First-principles data

β-AuSe / r2SCAN+rVV10 / E_f: -0.09 eV/atom; vs observed: formation enthalpy -3.9 kJ/mol (β, 298 K)
Li₇ONTe (Imma) / HSE06 / calculated energy band gap: 3.43 eV
MgPtO₂(OH)₂ (Pm) / HSE06+D3 / cell volume per atom: 8.2 Å³ per atom
Eu₃PbN (Pm3̄m) / r2SCAN+rVV10 / net magnetic moment μ: 4.01 μ_B/atom
ScZr₇Co₁₆In₈ (I4mm) / r2SCAN / E_f: -0.24 eV/atom
Tl₅InS₃ (P3) / r2SCAN+rVV10 / ρ: 7.83 g/cm³ / ΔE vs. competing phases: 52 meV per atom / cohesive energy: 3.04 eV/atom
CrSbF₈ (C2/c) / r2SCAN+U / cell volume per atom: 16.4 Å³ per atom
K₂CrCl₄ (Cmce) / r2SCAN+U+rVV10 (remark: the magnetic order is undecided) / largest site-resolved magnetic moment: 3.45 Bohr magnetons / saturation magnetic polarisation Js: 0.25 T / E(lowest non-FM order) − E(FM): 0.0 meV per magnetic atom
Li₂CoMnO₄ (P2/m) / r2SCAN+U / E_f: -1.92 eV/atom
MgIrO3 (R-3) / r2SCAN (remark: the magnetic order is undecided) / net magnetic moment μ: 0.20 μ_B/atom
Pb7Te2Cl10 (Pm) / PBE / cell volume per atom: 31.9 Å³ per atom
KAsF₆ (P3̄1c) / HSE06 / E_f: -2.55 eV/atom
Li5Fe3Si2O10 (C2) / r2SCAN+U / calculated minimum direct band gap: 1.59 eV
NaCl-type NaBr / r2SCAN / calculated energy band gap: 4.99 eV; vs observed: band gap 7.4 eV
Na₆GeAs (P6̄m2) / PBE / ρ: 2.22 g/cm³ / ΔE vs. competing phases: 39 meV per atom / cohesive energy: 1.86 eV/atom / density of states at the Fermi level: 0.43 per eV per atom
K₃Pb₂Cl₈ (P1̄) / r2SCAN+rVV10 / E_f: -1.67 eV/atom